First-principles data

According to HSE06, the Ti_V defect in TaV2 Laves phase (Fd-3m) (1/16 substitution) has a ΔE_sub of 0.91 eV.

According to PET-OMat-S (machine-learned potential), the Cd_Cu defect in cubic Ti2CoCu (Fm-3m) (1/8 substitution) has a ΔE_sub of 1.14 eV.

According to r²SCAN+D3(BJ), As substituting for Se (site 1 of 4) in TiZr2TaSe8 (C2/m) (1 in 16) has a ΔE_sub of 1.18 eV.

According to r2SCAN, the Zn_Cu defect in orthorhombic Cu2GeS3 (Imm2) (1/10 substitution) has a ΔE_sub of -0.39 eV.

At the r2SCAN level, the N_C defect in tetragonal TiTaC2 (I41/amd) (1/16 substitution) (remark: doubtful) shows a ΔE_sub of -1.40 eV.

At the r2SCAN level, a vanadium dopant on a Mo site in tetragonal MoCo2Ni (I-4m2) (1/9 substitution) (remark: doubtful: it includes the strain energy of another functional's geometry) shows a ΔE_sub of -0.81 eV.

At the PBEsol level, Pt substituting for Au in NbAu2 (Cmcm) (1 in 24) (remark: doubtful) shows a ΔE_sub of -1.03 eV.

According to WC, the Cd_Y defect in orthorhombic perovskite YGaO3 (1/8 substitution) (remark: doubtful: it includes the strain energy of another functional's geometry) has a ΔE_sub of 8.14 eV.

According to PBEsol, the Cr_Ti defect (11-fold site) in omega-Ti (1/36 substitution) has a ΔE_sub of 0.78 eV.

At the SevenNet-0 (machine-learned potential) level, Au substituting for Pt (site 1 of 4) in CoPt4Ni3Si8 (Pm) (1 in 8) shows a ΔE_sub of 1.49 eV.

According to LDA, Sb substituting for Ir in RhIr2Te6 (C2/m) (1 in 12) (remark: doubtful: it includes the strain energy of another functional's geometry) has a ΔE_sub of 1.14 eV.

According to HSE06, Fe substituting for Pd (13-fold site) in Pd6Sn2Te (P-62m) (1 in 18) (remark: doubtful: it includes the strain energy of another functional's geometry) has a ΔE_sub of 1.46 eV.

At the PBEsol level, La substituting for W in WAlO4 (Cmmm) (1 in 4) shows a ΔE_sub of -1.78 eV.

At the r2SCAN level, the Cd_Al defect (14-fold site) in orthorhombic Ru2PtAl3 (Cmmm) (1/12 substitution) shows a ΔE_sub of 2.98 eV.

According to r²SCAN+rVV10, the Ge_Si defect in langasite-type Ba3Ga3Si2NbO14 (1/4 substitution) has a ΔE_sub of 3.76 eV.

According to PET-OMat-S (machine-learned potential), the Fe_Cr defect in cubic VCr4Al (F-43m) (1/16 substitution) has a ΔE_sub of -0.02 eV.